Simulation summary

When Mo(CO)6 adsorbed on a full inhibitor layer of diethyl sulfide (bound by Et2S → C2H5S* + C2H5*; 2.2 per nm²) on clean (100)-oriented TiN surface (1.78 nm² of surface per supercell) is calculated with r2SCAN+rVV10, the shortest distance from the molecule's O to the surface's Ti is 2.25 Å, the height of the precursor's Mo above the undisturbed layer's top heavy atom is 1.1 Å and the net Bader charge of the adsorbed molecule is -0.10 e.

We ran transition-state theory on rev-vdW-DF2//r2SCAN+rVV10 on the reaction Hf(NMe2)4 → Hf(NMe2)3* + NMe2* (Hf(NMe2)4 = tetrakis(dimethylamido)hafnium) on bare (10-10) face of ruthenium (in-plane cell area 0.92 nm², pressure of the gas 10 Pa) (remark: this method missed its lab check on sticking probabilities; crowded by its periodic images; its electronic state is in doubt; r2SCAN+rVV10's magnetism here may be an artefact; the product can fall back, so it assumes a further step that takes 1 s; with estimated vibrations) and found that its log10 of the net rate per site in s⁻¹, ignoring competing reactions (150 °C) is -0.1, its log10 of the net rate per site in s⁻¹, ignoring competing reactions (250 °C) is -0.1, its log10 of the net rate per site in s⁻¹, ignoring competing reactions (350 °C) is -0.1 and its log10 of the net rate per site in s⁻¹, ignoring competing reactions (450 °C) is -0.1.

When the reaction MoCl5 → MoCl4* + Cl* at a full inhibitor layer of (dimethylamino)trimethylsilane (bound by SiMe3(NMe2) → SiC5H14N* + ½ H2; 2.0 per nm²) on bare Cu(100) (1.01 nm² cell, gas at 10 Pa) is calculated with transition-state theory on optB88-vdW//r2SCAN+rVV10 (remark: not checked against measurements; an unconfirmed saddle; with estimated vibrations), the log10 of the reverse rate constant in s⁻¹ (400 °C) is 8.2 and the log10 of the reaction probability per collision (400 °C) is -1.0.

When the reaction [C4H9S]* + MoO2Cl2 → Cl* + [C4H9S]MoO2Cl* at a full inhibitor layer of butanethiol (bound by BuSH → C4H9S* + ½ H2; 6.1 per nm²) on bare W(110) (1.48 nm² cell, gas at 10 Pa) is calculated with transition-state theory on optB88-vdW//r2SCAN+rVV10 (remark: not checked against measurements; from a constrained structure, not a true saddle; the adsorbed precursor is ionized, so this holds only at about one per cell; the top may be a constrained point on the way into the layer; with estimated vibrations), the Arrhenius activation energy of the reaction from the adsorbed state (400 °C) is 2.62 eV and the log10 of the rate constant of the reaction from the adsorbed state in s⁻¹ (400 °C) is -7.6.